Calculated properties

According to DFT (r2SCAN), Cu₄Ga₃Ge (R3) has a magnetic moment of 0.00 μB per atom.
According to hybrid DFT (HSE06), SrSnO3 (Cmcm) has a magnetic moment of 0.00 μB per atom.